Formula; System; Functional; Remark; Result
clean (110) facet of W; "reaction Hf(NMe2)4 → C8H23HfN4* + H* (by C-H scission; Hf(NMe2)4 = tetrakis(dimethylamido)hafnium) at a full inhibitor layer of butyl(dimethylamino)dimethylsilane (bound by SiMe2(nBu)(NMe2) → SiC8H20N* + ½ H2; 2.0 per nm²), slab cell with a surface area of 1.48 nm²"; r²SCAN+rVV10; "not checked against measurements; the inhibitors move aside, over an unknown barrier"; reaction energy (from the separated reactants to the adsorbed products) -0.05 eV
a-SiO2 (4.1 OH/nm²); "reaction [C4H7O2]* + HfCp(NMe2)3 → NMe2* + [C4H7O2]Hf(C5H5)(NMe2)2 (HfCp(NMe2)3 = (cyclopentadienyl)tris(dimethylamido)hafnium) at a full inhibitor layer of butanoic acid (bound by nPrCOOH + OH* → C4H7O2* + H2O; 3.4 per nm²), less one molecule per cell,, slab cell with a surface area of 1.45 nm²"; HSE06-D3(BJ)//r²SCAN+rVV10; "not checked against measurements; one patch of a glass that a learned potential made; the separated products may be too high; the slab has a lower form"; reaction energy (from the separated reactants to the separated products) -0.47 eV
surface reaction Al(CH3)3(ads) + ScBr3(ads) → Al(CH3)3Br(ads) + ScBr2(ads) on Al/Sc-terminated Al3Sc(111); -; r²SCAN+rVV10//rev-vdW-DF2; "this method puts whole depositions too far uphill; an adsorbate has partly split"; reaction energy (each species adsorbed separately) 1.13 eV
(111)-oriented iridium with a clean surface; etch step XeF2(g) → F (on 1 Ir) + XeF (on 1 Ir) (XeF2 breaking its Xe-F bond), A = 1.02 nm² per surface cell; r²SCAN+rVV10; not checked against measurements; reaction energy (from the separated reactants to the product) -1.87 eV
a-InGaZnO4 with 6.9 OH/nm²; reaction O-H* + TiCl4 → O-TiCl3* + HCl (first ligand exchange), lateral cell area of 1.16 nm²; ωB97M-V//r²SCAN+rVV10; "not checked against measurements; one patch of a glass that a learned potential made"; reaction energy (from the separated reactants to the separated products, at the best site found) -1.32 eV
surface reaction Al(CH3)3F* → Al(CH3)3* + F* on the Al-terminated γ-TiAl(110) surface; -; optB88-vdW//rev-vdW-DF2; this method puts whole depositions too far uphill; reaction energy (each species adsorbed separately) 0.25 eV
dissociation step *Al(CH2CHCH2)(CH3) → *Al(CH2CHCH2) + *CH3 on the (110) facet of CoAl terminated by both Al and Co; -; optB88-vdW//rev-vdW-DF2; this method puts whole depositions too far uphill; reaction energy (each species adsorbed separately) 0.28 eV
SiHF2(ads) → SiF2(ads) + H(ads) on Si-terminated tetragonal MoSi2(112); -; optB88-vdW//rev-vdW-DF2; not checked against measurements; reaction energy (each species adsorbed separately) -0.13 eV
amorphous SiBCN (hydrogen content 8 at.%, cell composition Si28B24N54C8H10); reaction B-N + H2O → B-OH + H-N of one molecule with one B-N bond, mean value for 3 representative bonds; r²SCAN on r²SCAN+rVV10 geometries; "the same calculation in r2SCAN+rVV10 missed its lab check on reaction energies; the glass is a bond-switching model; this glass's gap and easiest reactions may be those of defects; many such bonds gave no path; at some sites the attacked bond doesn't fully break"; reaction energy (from the free gas and the empty glass, negative if favourable) -0.17 eV
reaction TiCpCl3* → TiCl3* + (Cp)* on Al-terminated Al3Ti(110); -; rev-vdW-DF2; this method puts whole depositions too far uphill; reaction energy (each species adsorbed separately) -0.35 eV
amorphous phase of Sc2O3; reaction Sc-O + H2O → Sc-OH + H-O of one molecule with one Sc-O bond, reaction at one typical 2.31 Å bond, where the attacked Sc has 7 O ligands and the departing O binds 4 Sc at 90°, 100° and 132° to that bond; r²SCAN+rVV10; "this method missed its lab check on reaction energies; a learned potential made the glass; other bonds change too; the search is unsure in glasses with a metal"; reaction energy (from the free gas and the empty glass, negative if favourable) 1.16 eV
the reaction cyclo[CH(O)CHCHCHCH]* + O* → cyclo[CCHCH(O)CHCH]* + OH* on Mo(321); -; rev-vdW-DF2; not checked against measurements; reaction energy (each species adsorbed separately) 0.63 eV
step HI* + F* → HF* + I* on the (111) facet of Rh; -; optB88-vdW//rev-vdW-DF2; not checked against measurements; reaction energy (each species adsorbed separately) -1.73 eV
reaction Al(CH3CH(CH2)CH3)(iPr-amd)* → Al(CH3CH(CH2)CH3)* + iPr-amd* on Al-terminated θ-CuAl2(001); iPr-amd: N,N'-diisopropylacetamidinate; r²SCAN+rVV10//rev-vdW-DF2; this method puts whole depositions too far uphill; reaction energy (each species adsorbed separately) 0.04 eV
reaction MoH(Cp)* → MoH* + (Cp)* on Si-terminated Mo3Si(110); -; r²SCAN+rVV10//rev-vdW-DF2; this method puts whole depositions too far uphill; reaction energy (each species adsorbed separately) 2.10 eV
Si(100)-(2×1):F with one F per dimer atom; "etch step (*Si)2(*SiF)SiF + HF(g) → (*Si)(*SiF)SiF2 + *SiH (HF breaking the Si-Si back bond; doped with As; As in place of a subsurface Si, two bonds from the site), 1.18 nm² slab model"; r²SCAN+rVV10; "not checked against measurements; a state is metallic, and so sensitive to the k-mesh; for very heavy doping, and the dopant's effect is uncertain by about 0.1 eV"; reaction energy (from the separated reactants to the product) -0.77 eV
otherwise clean Ge(001)-2×1; "reaction SiH2* → SiH* + H* (decomposition of an adsorbed fragment; the group's H moves to a surface Ge atom that is bonded to its site) bridging neighbouring atoms of two dimers in one row (Ge and Ge), 2.56 nm² cell"; rev-vdW-DF2//r²SCAN+rVV10; not checked against measurements; "reaction energy 0.41 eV; reaction energy (to the product, at the best site found) -0.13 eV"
dissociation of adsorbed SiHCH3 into SiCH3* and H* on Si-terminated C54 TiSi2(111); -; RPBE//rev-vdW-DF2; not checked against measurements; reaction energy (each species adsorbed separately) 0.08 eV
dissociation of adsorbed MoO(NH2)Cl4 into adsorbed MoO(NH)Cl4 and H on Mo/N-terminated β-Mo2N(001); -; r²SCAN+rVV10//rev-vdW-DF2; "this method puts whole depositions too far uphill; may include the slab's own magnetism"; reaction energy (each species adsorbed separately) 0.44 eV
m-ZrO2(-111) hydroxylated with 4.5 bridging OH nm⁻²; "reaction Ru(tmm)(CO)3 → Ru(tmm)(CO)2* + CO (Ru(tmm)(CO)3 = tricarbonyl(trimethylenemethane)ruthenium) at a full inhibitor layer of (dimethylamino)trimethylsilane (bound by SiMe3(NMe2) + H* → SiC3H9* + C2H7N; 3.0 per nm²), less one molecule per cell,, slab cell with a surface area of 1.33 nm²"; optB88-vdW//r²SCAN+rVV10; not checked against measurements; "reaction energy (from the separated reactants to the adsorbed products) 0.65 eV; reaction energy (from the separated reactants to the separated products) 0.66 eV"
reaction of adsorbed Ru(OH) with adsorbed H to give adsorbed Ru and adsorbed H2O on the (0001) surface of ruthenium; -; optB88-vdW//rev-vdW-DF2; this method puts whole depositions too far uphill; reaction energy (each species adsorbed separately) 0.82 eV
SiHI2* → SiI2* + H* on Co/Si-terminated CoSi2(110); -; optB88-vdW//rev-vdW-DF2; "not checked against measurements; an adsorbate has partly split"; reaction energy (each species adsorbed separately) 0.01 eV
BH2Cl(a) → BHCl(a) + H(a) on the Cu(111) facet; -; r²SCAN+rVV10//rev-vdW-DF2; not checked against measurements; reaction energy (each species adsorbed separately) 0.30 eV
a-TiO2 (4.1 OH/nm²); "reaction [C2H5O]* + MoO2Cl2 → Cl* + [C2H5O]MoO2Cl at a full inhibitor layer of ethanol (bound by EtOH + OH* → C2H5O* + H2O; 4.1 per nm²), less one molecule per cell,, slab cell with a surface area of 1.46 nm²"; ωB97M-V//r²SCAN+rVV10; "not checked against measurements; in the adsorbed product the ligand only bridges to the surface; one patch of a glass that a learned potential made"; reaction energy (from the separated reactants to the adsorbed products) -1.48 eV